formula, system, method, remark, oxygen K-edge photoabsorption onset (defined by σ reaching 0.25 Mb) [eV], absorption-weighted mean photon energy ⟨E⟩ at the O K edge from 528 to 548 eV [eV], energy position of peak 1 of 3 in the O K-edge X-ray absorption near-edge structure [eV], O K-edge absorption peak energy (2nd of 3 peaks) [eV], energy of the 3rd of 3 peaks in the O K-edge XAS spectrum [eV]
low-density amorphous structure of InGaZnO4 at 4.75 grams per cubic centimetre, "O atom (neighbours In at 2.14 Å (which has 5 O), In at 2.16 Å (5 O), In at 2.18 Å (5 O), Zn at 2.29 Å (4 O)), quenched structure 3 without defects, reorganized into a lower-energy form, spectrum broadened by 1 eV, energy scale aligned using the measured ZnO peak", r2SCAN with half a core hole, such values missed their lab check; a learned potential made the glass, 531.45, 538.06, 534.9, 539.1, 541.3